Calculations on the reaction SiCl2(g) + Cl* → SiCl3* (insertion in a surface bond) at a surface Si atom on chlorine-covered silicon (110) surface (slab model with a 1.25 nm² lateral cell) with RPBE//r²SCAN+rVV10 (remark: not checked against measurements; includes the strain of a crowded layer) yield an adsorption energy before reaction (negative if bound) of 0.16 eV and a reaction energy (from the separated reactants to the product) of 0.19 eV.
With rev-vdW-DF2//r²SCAN+rVV10, we obtain for the etch step (*O)2Si(CH3)2 + HF(g) → (*O)2SiF(CH3) + CH4(g) (HF replacing CH3) on amorphous SiO2 with 4.1 Si-CH3 per nm² (at the Si that starts bonded to O at 1.64, O at 1.65, C at 1.84 and C at 1.85 Å, whose 1.84 Å bond breaks, 1.45 nm² cell) (remark: not checked against measurements; one patch of a glass that a learned potential made; one site of one small amorphous model) an adsorption energy before reaction (negative if bound) of -0.39 eV.
With HSE06-D3(BJ)//r²SCAN+rVV10, we obtain for the etch step (*Ge)2(*SiH)GeH + H2O(g) → (*Ge)(*SiH)GeH(OH) + *GeH (H2O breaking the Ge-Ge back bond) on Si0.5Ge0.5(100)(2×1) with one H per dimer atom (periodic surface cell, 1.22 nm² in area) (remark: not checked against measurements; one random arrangement of the alloy) an adsorption energy before reaction (negative if bound) of -0.23 eV and a reaction energy (from the separated reactants to the product) of 0.83 eV.
With rev-vdW-DF2//r²SCAN+rVV10, we obtain for the reaction O-H* + ZrCl4 → O-ZrCl3* + HCl (first ligand exchange) on hydroxylated β-Ga2O3 substrate, (010) face, OH site density 5.8 nm^-2 (terminal) and 5.8 nm^-2 (bridging) (slab model with a 1.37 nm² lateral cell) (remark: not checked against measurements) an adsorption energy before reaction (negative if bound) of -2.08 eV and a reaction energy (from the separated reactants to the separated products, at the best site found) of -1.59 eV.
Calculations on the reaction NH3(g) → NH2* + H* (dissociative adsorption; NH2 goes to the Ga atom and H to the N atom) at two bonded surface atoms (bare Ga and bare N) on clean (11-20) surface of GaN (slab model with a 1.14 nm² lateral cell) with r²SCAN+rVV10 (remark: not checked against measurements) yield an adsorption energy before reaction (negative if bound) of -1.77 eV and a reaction energy (from the separated reactants to the product) of -1.39 eV.
With HSE06-D3(BJ)//r²SCAN+rVV10, we obtain for the reaction C2H4(g) → C2H4* (addition to dangling bonds; one C atom bonds to each site) at two neighbouring top atoms (bare C and bare C) on otherwise H-covered 4H-SiC(000-1) (0.98 nm² cell) (remark: not checked against measurements; a structure isn't fully relaxed; its electronic state is in doubt) an adsorption energy before reaction (negative if bound) of -0.28 eV.
With HSE06-D3(BJ)//r²SCAN+rVV10, we obtain for the etch step (*N)SiF3 + H2O(g) → *NH + SiF3(OH)(g) (H2O breaking the last Si-N back bond; once the site has reacted with 2 HF; the site also has a dative bond) on β-Si3N4(0001) passivated by 6.0 NH2 and 6.0 NH per nm² (periodic surface cell, 1.50 nm² in area) (remark: not checked against measurements; the reference surface relaxed to a lower form) an adsorption energy before reaction (negative if bound) of -0.53 eV, a reaction energy (from the separated reactants to the separated products) of -0.12 eV, a reaction energy (from the separated reactants to the adsorbed products, before desorption) of -0.97 eV and a desorption energy of the gaseous product of 0.85 eV.
With HSE06-D3(BJ)//r²SCAN+rVV10, we obtain for the ligand transfer O* + SOCl2 → O-SOCl* + Cl*, which hands Cl to a top Y atom (originally bonded to 5 O) on pristine bixbyite Y2O3(111) surface (periodic surface cell, 1.94 nm² in area) (remark: not checked against measurements) an adsorption energy before reaction (negative if bound) of -1.46 eV and a reaction energy (from the separated reactants to the product) of -2.24 eV.
With RPBE//r²SCAN+rVV10, we obtain for the etch step CF4(g) → CF3 (on 1 O) + F (on 1 Hf) (CF4 breaking its C-F bond) on clean (-111) facet of m-HfO2 (periodic surface cell, 1.31 nm² in area) (remark: not checked against measurements) an adsorption energy before reaction (negative if bound) of 0.28 eV and a reaction energy (from the separated reactants to the product) of -1.07 eV.
Calculations on the reaction O-Zr(NEtMe)3* + H2O → O-Zr(NEtMe)2(OH)* + HNEtMe (co-reactant's ligand exchange; following O-H* + Zr(NEtMe)4 → O-Zr(NEtMe)3* + HNEtMe; the grafted Zr is bonded to two O of the surface) on monoclinic ZrO2(-111) ALD starting surface with 4.5 bridging hydroxyls (OH) per nm² (slab model with a 1.33 nm² lateral cell) with ωB97M-V//r²SCAN+rVV10 (remark: not checked against measurements) yield an adsorption energy before reaction (negative if bound) of -1.22 eV, a reaction energy (from the separated reactants to the separated products) of -0.68 eV, a reaction energy (from the separated reactants to the separated products, at the best site found) of -0.81 eV, a reaction energy (from the separated reactants to the adsorbed products, before desorption) of -0.89 eV and a desorption energy of the gaseous product of 0.20 eV.
Calculations on the reaction Zn(C2H5)2(g) → ZnC2H5* + C2H5* (dissociative adsorption; ZnC2H5 goes to the P atom and C2H5 to the In atom) at the two atoms of one dimer (bare In and bare P) on bare InP(001)(2×4) mixed-dimer surface (slab model with a 2.77 nm² lateral cell) with HSE06-D3(BJ)//r²SCAN+rVV10 (remark: not checked against measurements) yield an adsorption energy before reaction (negative if bound) of -0.80 eV and a reaction energy (from the separated reactants to the product) of -1.51 eV.
With RPBE//r²SCAN+rVV10, we obtain for the etch step Cl2(g) → Cl (on 1 Al) + Cl (on 1 O) (Cl2 breaking its Cl-Cl bond) on unmodified α-Al2O3(0001) surface (periodic surface cell, 1.37 nm² in area) (remark: not checked against measurements) an adsorption energy before reaction (negative if bound) of -0.23 eV and a reaction energy (from the separated reactants to the product) of -0.19 eV.
Calculations on the reaction SiH2Cl2(g) + Cl* → H* + SiHCl3(g) (exchange with a surface group; the two bonds swap partners) at a surface Ge atom on Cl-covered Ge(110) (1.36 nm² cell) with HSE06-D3(BJ)//r²SCAN+rVV10 (remark: not checked against measurements; includes the strain of a crowded layer) yield an adsorption energy before reaction (negative if bound) of -0.32 eV, a reaction energy (from the separated reactants to the separated products) of -0.62 eV, a reaction energy (from the separated reactants to the adsorbed products, before desorption) of -1.03 eV and a desorption energy of the gaseous product of 0.41 eV.
With RPBE//r²SCAN+rVV10, we obtain for the reaction GaCl3(g) + H* → GaCl2* + HCl(g) (exchange with a surface group; the molecule's Cl atom bonds to the surface group's H atom, and the rest of the molecule stays on the surface) at a surface Al atom on H-covered AlN(0001) (H on three top atoms in four, 1.00 nm² cell) (remark: not checked against measurements) an adsorption energy before reaction (negative if bound) of -1.04 eV.